rutile (100) TiO₂/ZrO₂ SL, 2 and 1 cation planes in turn, stress-free, space group Pnn2 | GGA-PBEsol (remark: not checked against measurements; the rutile cell can't hold a distortion that may lower it) | lowest zone-centre optical mode frequency (36-atom cell, LO–TO splitting neglected): 55 cm^-1 | highest Γ-point optical phonon frequency (36-atom cell, without LO-TO splitting): 814 cm^-1
the aqueous cleavage of the Ge-F bond of Ge(OH)3-F by water, 3 further explicit waters, in pure water, associative path | LC-ωPBE-D3(BJ)/SMD//B3LYP-D4 (remark: this method missed its lab check) | G_rel of the reactant complex (RC) at 25 °C, with the infinitely separated reactants set to zero: 14.8 kJ mol⁻¹ | activation free energy from the separated reactants to the first transition state (Ge–O bond formation) at 25 °C: 24.5 kJ mol⁻¹ | ΔG(INT1, adduct) at 25 °C relative to separated reactants: 3.1 kJ mol⁻¹ | relative Gibbs energy of the adduct INT2 (25 °C, separated reactants as zero): 19.1 kJ mol⁻¹ | relative Gibbs energy of TS3 (Ge-F scission, 25 °C, separated reactants = 0): 41.8 kJ mol⁻¹ | G_rel of the product complex (25 °C, reference: infinitely separated reactants): 20.6 kJ mol⁻¹
gaseous SiH3(CH2SiMe3), name: (trimethylsilylmethyl)silane | binary-encounter-Bethe (BEB) theory on Hartree-Fock orbitals with an ωB97M-V threshold (remark: not checked against measurements) | maximum total ionisation cross section by electron impact: 18.7 Å² | electron kinetic energy at the ionisation cross-section peak (E_peak): 69 eV
a-SiO₂ with an OH site density of 4.1 sites/nm², reaction O-H* + MoCl5 → O-MoCl4* + HCl at a full inhibitor layer of acetic acid (bound by AcOH + OH* → C2H3O2* + H2O; 3.4 per nm²), 1.45 nm² supercell | optB88-vdW//r2SCAN+rVV10 (remark: not checked against measurements; one patch of a glass that a learned potential made; the slab has a lower form) | saddle-point energy relative to the isolated reactants: 1.18 eV | activation barrier from the adsorbed state: 2.40 eV | inhibitor-induced shift in transition-state energy (inhibited minus uninhibited surface, each at its best site): 1.80 eV | adsorbed-product state energy with respect to the isolated reactants: -0.24 eV | ΔE_r for non-interacting reactants going to non-interacting products: 0.31 eV
bare RuAl(110) surface, O atom (in C6H15O3Si; bonded to C and Si) of reacted Si(OEt)4 (split into C6H15O3Si (on Al and Ru) and C2H5O (on Al and Ru)), at a coverage of 1.00/nm² | r2SCAN+rVV10 (remark: other products may be lower) | bonded O–C distance: 1.43 Å | bonded O–Si distance: 1.66 Å | height h above the top non-H atom of the adsorbate-free slab: 3.5 Å
the gas-phase dissociative ionization e⁻ + GaCl(NH3) → Ga(NH3)⁺ + Cl + 2 e⁻ | B2GP-PLYP-D3(BJ)//ωB97X-D3(BJ) (remark: not checked against measurements) | 0 K thermochemical limit for the reaction: 9.71 eV
amorphous In-Ga-Zn-O (In:Ga:Zn = 5:1:6), O atom (bonded to 4 In; 3.48 Å from the defect) at an O vacancy holding one H (charge -1; as H on metal; the missing O was bonded to 1 In, 1 Ga and 1 Zn; nearest metals Ga at 1.8 Å, Zn at 2.1 Å, In at 2.7 Å, In at 3.0 Å and Zn at 3.0 Å) | r²SCAN (remark: not checked against measurements; a learned potential made the glass; it may ionize in a larger cell; metals trap two of the electrons, and in HSE06 such forms are almost never as stable as charge +1; includes a lasting rearrangement of the glass; without the cell's charged background, about 0.2 eV higher per unit of positive charge; with the core hole its sign may differ) | ΔE_B(O 1s, initial state) with respect to the pristine-film O average: -0.20 eV | ΔE_B(O 1s, initial state) with respect to the same site in the defect-free cell: -0.03 eV
AlClI₂ on the Al/Rh-terminated (110) surface of RhAl | RPBE//rev-vdW-DF2 (remark: the same calculation in rev-vdW-DF2 missed its lab check; a pose with a barely broken bond is lower; some starts fell apart, so it may be short-lived) | adsorption energy E_ads (negative = bound): -1.32 eV | formation energy relative to Al(s), HCl(g), HI(g) and H₂(g): -4.06 eV